formula & system & method & shortest bond length between an Hf atom of the adsorbate and an O atom of the surface [Å] \\
\hline
HfCp2Cl2 adsorbed on Mo(110), with half a layer of O in threefold hollows (2×1) & molecular adsorption, coverage 0.89 nm⁻² & rev-vdW-DF2 & 2.17 \\